DFT results

crystal; system; theory; remark; energy of the adsorbed products relative to the separated reactants [eV]
clean (0001) surface of ruthenium; "reaction [C2H5O]* + HfCp(NMe2)3 → NMe2* + [C2H5O]Hf(C5H5)(NMe2)2 (HfCp(NMe2)3 = (cyclopentadienyl)tris(dimethylamido)hafnium) at a full inhibitor layer of ethanol (bound by EtOH → C2H5O* + ½ H2; 5.7 per nm²), less one molecule per cell,, 1.57 nm² of surface per supercell"; rev-vdW-DF2//r2SCAN+rVV10; not checked against measurements; -0.20
clean (110) surface of molybdenum; "reaction MoO2Cl2 → MoO2Cl* + Cl* at a full inhibitor layer of trichloro(propyl)silane (bound by Si(nPr)Cl3 → SiC3H7* + 3 Cl*; 2.0 per nm²), less one molecule per cell,, 1.54 nm² of surface per supercell"; rev-vdW-DF2//r2SCAN+rVV10; "not checked against measurements; the inhibitors move aside, over an unknown barrier; the reference layer relaxed to a lower form"; -3.96